Crystal & Case & Theory & Remark & E$_{c}$ (intrinsic, max. path slope, forward) [MV/cm] & Homogeneous-switching coercive field from the path's steepest slope, backward [MV/cm] \\
\hline
polar o-phase HfO$_{2}$ (Pca21, No. 29) with Se at an anion-site fraction of 3.12% & zero stress, Hf$_{32}$O$_{62}$Se$_{2}$ supercell, homogeneous polarization switching via the tetragonal phase & DFT-PBEsol & the same calculation in r2SCAN+rVV10 missed its lab check; the tetragonal structure is distorted; real films switch at far lower fields & 15.7 & 23.1 \\
polar o-ZrO$_{2}$ with 6.25% of the cations replaced by Sn & (001) thin film, in-plane biaxial strain -2%, one Zr$_{30}$Sn$_{2}$O$_{64}$ quasirandom supercell, homogeneous ferroelectric switching along the Pbcm path in which O²⁻ penetrates the cation planes & DFT-r2SCAN & the same calculation in r2SCAN+rVV10 missed its lab check; real films switch at far lower fields & 13.7 & 13.7 \\
polar orthorhombic (Pca21) Hf0.5Zr0.5O2 with Zn on 3.12% of the cation sites and compensating vacancies on 1.56% of the O sites & (001) film at +2% biaxial strain, one quasi-random Zr16Hf15ZnO63 cell, uniform polarization reversal with the polar and spacer layers swapping roles & DFT-PBEsol & the same calculation in r2SCAN+rVV10 missed its lab check; real films switch at far lower fields & 24.3 & 21.8 \\
polar orthorhombic (Pca21) HfO2 with Y on 6.25% of the cation sites and compensating vacancies on 1.56% of the O sites, with the dopants filling adjacent cation planes in turn, normal to the polar phase's c axis & stress-free, Hf30Y2O63 cell, uniform polarization reversal with oxygen crossing the cation planes, through Pbcm & DFT-PBEsol & the same calculation in r2SCAN+rVV10 missed its lab check; real films switch at far lower fields & 17.2 & 17.1 \\
polar orthorhombic (Pca21) Hf0.5Zr0.5O2 with Sc on 3.12% of the cation sites and F on 1.56% of the anion sites & stress-free, one quasi-random Zr16Hf15ScO63F cell, uniform polarization reversal with oxygen crossing the cation planes, through Pbcm & DFT (LDA) & the same calculation in r2SCAN+rVV10 missed its lab check; real films switch at far lower fields & 16.0 & 16.0 \\
wurtzite AlN with Si on 2.08% of the cation sites and C on 2.08% of the anion sites & stress-free, one quasi-random Al47SiCN47 cell, uniform polarization reversal through the layered hexagonal structure & DFT (LDA) & the same calculation in r2SCAN+rVV10 missed its lab check; real films switch at far lower fields & 28.5 & 28.5 \\
Pca2₁ ZrO$_{2}$ with La on 9.38% and V on 9.38% of the cation sites & stress-free cell, one SQS of composition Zr$_{26}$La$_{3}$V$_{3}$O$_{64}$, uniform +P to -P reversal, polar ↔ spacer layers & r2SCAN+rVV10 & this method missed its lab check; the polar phase is strongly distorted; real films switch at far lower fields & 4.0 & 5.9 \\
wurtzite-structure AlN containing 16.7 at.% zinc and 16.7 at.% silicon relative to total cations & (0001) layer under equibiaxial strain of 0%, one Al$_{32}$Zn$_{8}$Si$_{8}$N$_{48}$ special quasi-random cell, domain-wall-free polarity inversion through the h-BN-like layered structure & r2SCAN+rVV10 & this method missed its lab check; real films switch at far lower fields & 41.9 & 42.5 \\
Ca-doped polar orthorhombic (Pca2_1) ZrO$_{2}$ with Ca on 3.12% of cation sites, compensating vacancies on 1.56% and uncompensated vacancies on 3.12% of the O sites & stress-free, single Zr$_{31}$CaO$_{61}$ special quasirandom structure, collective polarization reversal through the Pbcm intermediate with oxygen crossing the cation planes & DFT-r2SCAN & the same calculation in r2SCAN+rVV10 missed its lab check; real films switch at far lower fields & 14.4 & 13.7 \\
polar orthorhombic (Pca21) HfO2 with Gd on 6.25% of the cation sites and compensating vacancies on 1.56% of the O sites & (001) film at -1% biaxial strain, one quasi-random Hf30Gd2O63 cell, uniform polarization reversal through the tetragonal structure & DFT-r2SCAN & the same calculation in r2SCAN+rVV10 missed its lab check; the tetragonal structure is distorted; real films switch at far lower fields & 20.1 & 11.2 \\
Pca2₁ ZrO$_{2}$ with Ca on 6.25% and Ta on 12.5% of the cation sites & stress-free cell, one SQS of composition Zr$_{26}$Ta$_{4}$Ca$_{2}$O$_{64}$, uniform +P to -P reversal, polar ↔ spacer layers & DFT-r2SCAN & the same calculation in r2SCAN+rVV10 missed its lab check; the saddle didn't fully converge; another path to the same state is lower; real films switch at far lower fields & 6.7 & 7.6 \\
wurtzite AlN with Mg on 8.33% of the cation sites and Ge on 8.33% of the cation sites & stress-free, one quasi-random Al40Mg4Ge4N48 cell, uniform polarization reversal through the layered hexagonal structure & r2SCAN+rVV10 & this method missed its lab check; real films switch at far lower fields & 31.1 & 30.8 \\
wurtzite-structure Al$_{0.75}$Sc$_{0.25}$N containing 8.33 at.% zinc and 8.33 at.% zirconium relative to total cations & zero stress, single Al$_{28}$Sc$_{12}$Zr$_{4}$Zn$_{4}$N$_{48}$ SQS, homogeneous polarization switching via the nonpolar h-BN-like phase & DFT (LDA) & the same calculation in r2SCAN+rVV10 missed its lab check; real films switch at far lower fields & 7.4 & 7.1 \\
polar orthorhombic (Pca21) ZrO$_{2}$ with N on 3.12% of the anion sites and compensating vacancies on 1.56% of the O sites & (111) thin film, ε$_{biaxial}$ = 0%, Zr$_{32}$O$_{61}$N$_{2}$ supercell, coherent switching via Pbcm with oxygen passing through the cation layers & DFT-r2SCAN & the same calculation in r2SCAN+rVV10 missed its lab check; real films switch at far lower fields & 15.9 & 15.0 \\
Pca2₁ HfO$_{2}$ with Y on 6.25% and Ta on 6.25% of the cation sites & 0% biaxially strained (001) film, disorder represented by a single Hf$_{28}$Y$_{2}$Ta$_{2}$O$_{64}$ SQS, concerted polarization flip along the tetragonal pathway & DFT (LDA) & the same calculation in r2SCAN+rVV10 missed its lab check; real films switch at far lower fields & 15.7 & 16.3 \\
polar orthorhombic (Pca21) ZrO2 with Mg on 6.25% of the cation sites and Mo on 6.25% of the cation sites & stress-free, one quasi-random Zr28Mg2Mo2O64 cell, uniform polarization reversal with oxygen crossing the cation planes, through Pbcm & DFT (LDA) & the same calculation in r2SCAN+rVV10 missed its lab check; real films switch at far lower fields & 13.9 & 12.9 \\
polar o-phase Hf$_{0.5}$Zr$_{0.5}$O$_{2}$ (Pca21, No. 29) with Se at an anion-site fraction of 3.12% & zero pressure, single Hf$_{16}$Zr$_{16}$O$_{62}$Se$_{2}$ SQS realization, uniform (no nucleation or domain walls) switching through the tetragonal phase & DFT (LDA) & the same calculation in r2SCAN+rVV10 missed its lab check; the tetragonal structure is distorted; real films switch at far lower fields & 16.2 & 15.6 \\
wurtzite-structure AlN containing 8.33 at.% zinc and 8.33 at.% titanium relative to total cations & (0001) layer under equibiaxial strain of -2%, one Al$_{40}$Zn$_{4}$Ti$_{4}$N$_{48}$ special quasi-random cell, domain-wall-free polarity inversion through the h-BN-like layered structure & DFT (LDA) & the same calculation in r2SCAN+rVV10 missed its lab check; real films switch at far lower fields & 38.8 & 38.6 \\
Pca2₁ Hf$_{0.5}$Zr$_{0.5}$O$_{2}$ with Ba on 3.12% and Ta on 6.25% of the cation sites & zero pressure, single Zr$_{15}$Hf$_{14}$Ta$_{2}$BaO$_{64}$ SQS realization, uniform (no nucleation or domain walls) switching through the tetragonal phase & DFT-PBEsol & the same calculation in r2SCAN+rVV10 missed its lab check; real films switch at far lower fields & 12.5 & 12.3 \\
wurtzite-structure GaN containing 4.17 at.% strontium and 4.17 at.% hafnium relative to total cations & zero stress, single Ga$_{44}$Sr$_{2}$Hf$_{2}$N$_{48}$ SQS, homogeneous polarization switching via the nonpolar h-BN-like phase & DFT-PBEsol & the same calculation in r2SCAN+rVV10 missed its lab check; real films switch at far lower fields & 35.3 & 34.3 \\
Pca2₁ Hf$_{0.5}$Zr$_{0.5}$O$_{2}$ with Sr on 3.12% and Ta on 6.25% of the cation sites & stress-free, single Zr$_{15}$Hf$_{14}$Ta$_{2}$SrO$_{64}$ special quasirandom structure, collective polarization reversal through the Pbcm intermediate with oxygen crossing the cation planes & r2SCAN+rVV10 & this method missed its lab check; real films switch at far lower fields & 15.9 & 16.5 \\
ferroelectric orthorhombic (Pca2_1) Hf$_{0.5}$Zr$_{0.5}$O$_{2}$ with 1.56% uncompensated oxygen vacancies (per O site) & (111) epitaxial film, biaxial strain of +2%, alloy modelled by one Hf$_{16}$Zr$_{16}$O$_{63}$ SQS, spatially uniform switching where the spacer layers turn polar and the polar layers turn into spacers & r2SCAN+rVV10 & this method missed its lab check; another path to the same state is lower; real films switch at far lower fields & 14.2 & 12.9 \\
wurtzite ZnO with Be on 8.33% of the cation sites & (0001) film at -2% biaxial strain, one quasi-random Zn44Be4O48 cell, uniform polarization reversal through the layered hexagonal structure & DFT (LDA) & the same calculation in r2SCAN+rVV10 missed its lab check; real films switch at far lower fields & 43.9 & 44.1 \\
polar orthorhombic (Pca21) ZrO2 with Ti on 12.5% of the cation sites & (001) film at 0% biaxial strain, one quasi-random Zr28Ti4O64 cell, uniform polarization reversal with the polar and spacer layers swapping roles & r2SCAN+rVV10 & this method missed its lab check; real films switch at far lower fields & 7.5 & 6.6 \\
polar o-Hf$_{0.5}$Zr$_{0.5}$O$_{2}$ co-doped with cation-site Al (6.25%) and anion-site F (3.12%) & zero pressure, single Hf$_{15}$Zr$_{15}$Al$_{2}$O$_{62}$F$_{2}$ SQS realization, uniform (no nucleation or domain walls) switching through the tetragonal phase & DFT-r2SCAN & the same calculation in r2SCAN+rVV10 missed its lab check; the tetragonal structure is distorted; real films switch at far lower fields & 10.3 & 10.1 \\
polar o-HfO$_{2}$ co-doped with cation-site Gd (6.25%) and anion-site F (3.12%) & stress-free cell, one SQS of composition Hf$_{30}$Gd$_{2}$O$_{62}$F$_{2}$, uniform +P to -P reversal, polar ↔ spacer layers & r2SCAN+rVV10 & this method missed its lab check; another path to the same state is lower; real films switch at far lower fields & 15.8 & 11.7 \\
polar o-Hf$_{0.5}$Zr$_{0.5}$O$_{2}$ with 12.5% of the cations replaced by Ce & -2% biaxially strained (111) film, disorder represented by a single Hf$_{14}$Zr$_{14}$Ce$_{4}$O$_{64}$ SQS, concerted polarization flip along the tetragonal pathway & DFT-r2SCAN & the same calculation in r2SCAN+rVV10 missed its lab check; real films switch at far lower fields & 6.3 & 7.1 \\
wurtzite ZnS with Ca on 25% of the cation sites & stress-free, one quasi-random Zn36Ca12S48 cell, uniform polarization reversal through the layered hexagonal structure & DFT-r2SCAN & the same calculation in r2SCAN+rVV10 missed its lab check; real films switch at far lower fields & 22.4 & 20.4 \\
Pca2₁ Hf$_{0.5}$Zr$_{0.5}$O$_{2}$ with Sc on 6.25% and W on 3.12% of the cation sites & stress-free cell, one SQS of composition Zr$_{15}$Hf$_{14}$Sc$_{2}$WO$_{64}$, uniform +P to -P reversal, polar ↔ spacer layers & r2SCAN+rVV10 & this method missed its lab check; another path to the same state is lower; real films switch at far lower fields & 13.7 & 14.6 \\
Pca2₁ HfO$_{2}$ with 6.25% Sc on cation sites, compensated by vacancies on 1.56% of O sites & (001) epitaxial film, biaxial strain of +1%, alloy modelled by one Hf$_{30}$Sc$_{2}$O$_{63}$ SQS, spatially uniform switching where the spacer layers turn polar and the polar layers turn into spacers & DFT-r2SCAN & the same calculation in r2SCAN+rVV10 missed its lab check; real films switch at far lower fields & 27.2 & 27.2 \\
Pca2₁ HfO$_{2}$ with Sr on 3.12% and Mo on 3.12% of the cation sites & stress-free cell, one SQS of composition Hf$_{30}$SrMoO$_{64}$, uniform +P to -P reversal, polar ↔ spacer layers & DFT-r2SCAN & the same calculation in r2SCAN+rVV10 missed its lab check; another path to the same state is lower; real films switch at far lower fields & 17.4 & 9.6 \\
Pca2₁ Hf$_{0.5}$Zr$_{0.5}$O$_{2}$ with 3.12% Sr on cation sites, compensated by vacancies on 1.56% of O sites & (111) thin film, in-plane biaxial strain 0%, one Zr$_{16}$Hf$_{15}$SrO$_{63}$ quasirandom supercell, homogeneous ferroelectric switching along the Pbcm path in which O²⁻ penetrates the cation planes & DFT-PBEsol & the same calculation in r2SCAN+rVV10 missed its lab check; real films switch at far lower fields & 18.2 & 16.9 \\